{"formula": "La2Ir2Pt2P3 (100)", "sg": "I-4m2", "case": "6.1 Å thick", "xc": "HISS", "computed Eg [eV]": 0.00}
{"formula": "BaAu2GaAl (100)", "sg": "P4/nmm", "case": "9.2 Å thick", "xc": "HSE", "computed Eg [eV]": 0.00}
{"formula": "LaNiGa", "sg": "P6_3/mmc", "xc": "HSEsol", "computed Eg [eV]": 0.00}
{"formula": "NiCu2Zn3 (101)", "sg": "P4/mmm", "case": "10.4 Å thick", "xc": "GGA-PBEsol", "computed Eg [eV]": 0.00}
{"formula": "rock-salt MgSe", "sg": "Fm-3m", "xc": "HSE", "computed Eg [eV]": 2.66, "experimental value": "MgSe (zincblende, F-43m): band gap 4.0 eV"}
{"formula": "In2Al5GaTe4S4", "sg": "Cm", "xc": "LC-ωPBE+SOC", "computed Eg [eV]": 4.31}
{"formula": "WPt12 (001)", "sg": "Im-3", "case": "3.7 Å thick", "xc": "HSE", "computed Eg [eV]": 0.00}
{"formula": "MoSi2-type Ti2Pd", "sg": "I4/mmm", "case": "(101) surface, 14.7 Å film", "xc": "HSE", "computed Eg [eV]": 0.00}
{"formula": "BaCdOS", "case": "(11-20)-oriented slab, ~8 Å thick, indexed on the ordered crystal's axes", "xc": "HSE", "computed Eg [eV]": 3.23}
{"formula": "Mg7In2 (0001)", "sg": "P-31m", "case": "7.8 Å thick", "xc": "GGA-PBEsol", "computed Eg [eV]": 0.00}
{"formula": "ScMnCo2C", "sg": "P4/mmm", "xc": "HSE", "computed Eg [eV]": 0.00}
{"formula": "SrLa2Cu6", "case": "(10-10) film, about 13 Å thick ({11-20} on the underlying hexagonal axes), with Ni for the outermost Cu", "xc": "r²SCAN", "computed Eg [eV]": 0.00}